Calculated properties

NbSe<sub>2</sub>, free-standing 2D crystal / PW91 / near-Fermi-level density of states (DOS, window half-width ≈ 0.2 eV) 0.702 states/eV per atom
HfCuSrO<sub>4</sub> (I4mm), at 5 GPa / DFT (PBEsol) / near-Fermi-level density of states (DOS, window half-width ≈ 0.2 eV) 0.092 states/eV per atom
AgPb2Sn2 (Ccc2) / LAK / near-Fermi-level density of states (DOS, window half-width ≈ 0.2 eV) 0.516 states/eV per atom
TiN (Fm-3m), on the lattice of InN / DFT (PBEsol) / near-Fermi-level density of states (DOS, window half-width ≈ 0.2 eV) 0.612 states/eV per atom / average electron speed at the Fermi level 5.290 10⁵ m/s
AlFe<sub>3</sub>C (Pm-3m), using the Ti<sub>3</sub>AlC cell parameters / DFT (PBE) / near-Fermi-level density of states (DOS, window half-width ≈ 0.2 eV) 1.157 states/eV per atom / spin polarisation near the Fermi level -64.81 % / highest spin moment of any atom 2.235 μB
hcp Ir (P63/mmc) / r2SCAN meta-GGA / near-Fermi-level density of states (DOS, window half-width ≈ 0.2 eV) 1.143 states/eV per atom / average electron speed at the Fermi level 5.457 10⁵ m/s
gamma''-FeN / DFT-LDA (remark: doubtful) / near-Fermi-level density of states (DOS, window half-width ≈ 0.2 eV) 0.630 states/eV per atom / average electron speed at the Fermi level 3.785 10⁵ m/s
ψ-In<sub>2</sub>Au<sub>3</sub>, (0001) in-plane biaxial strain of -2.4% / DFT (PBE) / near-Fermi-level density of states (DOS, window half-width ≈ 0.2 eV) 0.300 states/eV per atom / elastic strain energy 11.05 meV atom⁻¹ / mean in-plane stress (negative in compression) -2.707 GPa